GdPtP (gadolinium platinum phosphide) in P-6m2, hexagonal, neutral vacant P site, phosphorus chemical potential at its upper limit; r2SCAN; unrelaxed formation energy: 3.63 eV; change of net moment: -0.3 μB
Mn2NbSe6 in C2/m, neutral Nb vacancy, Nb-rich; r2SCAN+rVV10; unrelaxed formation energy: 4.68 eV; change of net moment: -4.3 μB
L12 Pt3Zn in Pm-3m, neutral Pt vacancy, Pt-rich; r2SCAN; unrelaxed formation energy: 1.58 eV; change of net moment: 0.0 μB
Pd4Si (palladium silicide) in Cmmm, orthorhombic, neutral vacant Pd site, 4i site at (0, 0.36, 0), Pd-rich conditions; r2SCAN; unrelaxed formation energy: 1.58 eV; change of net moment: 0.0 μB
AuIn2 in Fm-3m, neutral In vacancy, In-rich; r2SCAN; unrelaxed formation energy: 1.21 eV
S phase (Al2CuMg), neutral vacant Al site, aluminum chemical potential at its upper limit; r2SCAN; unrelaxed formation energy: 1.76 eV; change of net moment: 0.0 μB
YAl3N4 (yttrium aluminum nitride) in Cm, monoclinic, neutral vacant N site, 2a position, fractional coordinates 0.57, 0, 0.27, nitrogen-rich environment; r2SCAN; unrelaxed formation energy: 4.20 eV; change of net moment: 1 μB
orthorhombic copper germanium selenide, neutral vacant Cu site, copper chemical potential at its upper limit; r2SCAN; unrelaxed formation energy: 0.44 eV; change of net moment: 0.0 μB
BaIr2O6 (barium iridium oxide) in P-31m, trigonal, neutral vacant Ir site, iridium chemical potential at its upper limit; r2SCAN; unrelaxed formation energy: 7.56 eV; change of net moment: 3.1 μB
Se3TeZn4 in R3m, rhombohedral, neutral vacant Te site, tellurium chemical potential at its upper limit; r2SCAN+rVV10; unrelaxed formation energy: 4.05 eV; change of net moment: 0.0 μB
V-Co compound V3Co in Pm-3n, cubic, neutral vacant Co site, cobalt chemical potential at its upper limit; r2SCAN; unrelaxed formation energy: 3.87 eV; change of net moment: 0.0 μB
pentavanadium trisilicide in P63/mcm, hexagonal, neutral vacant Si site, silicon chemical potential at its upper limit; r2SCAN; unrelaxed formation energy: 4.10 eV; change of net moment: -2.1 μB
LaSc5Zn4 in P4/mmm, neutral Zn vacancy, site 2g at 0 0 0.41, Zn-rich; r2SCAN; unrelaxed formation energy: 1.78 eV
1H-AlCaSi, neutral vacant Ca site, calcium chemical potential at its upper limit; r2SCAN; unrelaxed formation energy: 2.78 eV
chalcopyrite magnesium germanium phosphide, neutral vacant Mg site, magnesium chemical potential at its upper limit; r2SCAN; unrelaxed formation energy: 4.46 eV; change of net moment: 2 μB
sulvanite-type copper niobium selenide, neutral vacant Cu site, copper chemical potential at its upper limit; r2SCAN; unrelaxed formation energy: 1.15 eV
Sc3Fe2Si3 (scandium iron silicide) in Cmcm, orthorhombic, neutral vacant Sc site, Sc-rich chemical potential, lattice site 4c, frac. coords. [0, 0.13, 0.25]; r2SCAN; unrelaxed formation energy: 3.53 eV; change of net moment: 0.0 μB
Y-Pt-In-Sn compound Y3PtIn3Sn2 in P-62m, hexagonal, neutral vacant Y site, yttrium chemical potential at its upper limit; r2SCAN; unrelaxed formation energy: 2.23 eV; change of net moment: 0.0 μB
AgMg2InSe4 (silver magnesium indium selenide) in I-42m, tetragonal, neutral vacant Mg site, magnesium chemical potential at its upper limit; r2SCAN+rVV10; unrelaxed formation energy: 5.23 eV; change of net moment: 1.9 μB
CuP3Si2 in Imm2, orthorhombic, neutral vacant Cu site, copper chemical potential at its upper limit; r2SCAN; unrelaxed formation energy: 1.24 eV; change of net moment: 0.0 μB
La3Ni4Ge4 (lanthanum nickel germanide) in Immm, orthorhombic, neutral vacant Ge site, under Ge-rich conditions, 4j site with fractional coordinates 0.5, 0, 0.2; r2SCAN; unrelaxed formation energy: 3.35 eV; change of net moment: 0.0 μB
Pd2B (palladium boride) in Pnnm, orthorhombic, neutral vacant B site, boron chemical potential at its upper limit; r2SCAN; unrelaxed formation energy: 0.70 eV; change of net moment: 0.0 μB
Ba2NdCu3O6 in P4/mmm, neutral Ba vacancy, Ba-rich; r2SCAN; unrelaxed formation energy: 7.89 eV; change of net moment without 4f moments: 0.0 μB
α-gadolinium molybdate, neutral vacant Gd site, gadolinium chemical potential at its upper limit; r2SCAN; unrelaxed formation energy: 17.09 eV; change of net moment: -8 μB
BaBi2O4 (barium bismuth oxide) in C2/m, monoclinic, neutral vacant Bi site, 4i site at (0.43, 0, 0.74), Bi-rich conditions; r2SCAN+rVV10; unrelaxed formation energy: 7.75 eV; change of net moment: 1 μB
Ca-Ag compound Ca2Ag7 in Cmcm, orthorhombic, neutral vacant Ca site, calcium chemical potential at its upper limit; r2SCAN; unrelaxed formation energy: 2.33 eV; change of net moment: 0.0 μB
Ca6GaN5 (calcium gallium nitride) in P63/mcm, hexagonal, neutral vacant N site, 6g site at (0.7, 0, 0.25), under N-rich conditions; r2SCAN; unrelaxed formation energy: 2.14 eV
strontium tetraborate in Pmn21, orthorhombic, neutral vacant Sr site, strontium chemical potential at its upper limit; r2SCAN; unrelaxed formation energy: 12.00 eV; change of net moment: 2 μB
indium gallium zinc oxide in R3m, rhombohedral, neutral vacant In site, indium chemical potential at its upper limit; r2SCAN; unrelaxed formation energy: 11.07 eV
BaSr3Ti4O12 (barium strontium titanium oxide) in I4mm, tetragonal, neutral vacant O site, O-rich chemical potential, lattice site 8c, frac. coords. [0.25, 0.25, 0.51]; r2SCAN; unrelaxed formation energy: 6.52 eV; change of net moment: 0.0 μB
Y3Pt4Ge6 (yttrium platinum germanide) in P21/m, monoclinic, neutral vacant Ge site, 2e site (0.38, 0.25, 0.5), under Ge-rich conditions; r2SCAN; unrelaxed formation energy: 1.00 eV; change of net moment: 0.0 μB
Fe11Si5 (iron silicide) in Pm-3m, cubic, neutral vacant Fe site, Fe-rich chemical potential, lattice site 3c, frac. coords. [0, 0.5, 0.5]; r2SCAN; unrelaxed formation energy: 1.62 eV; change of net moment: 2 μB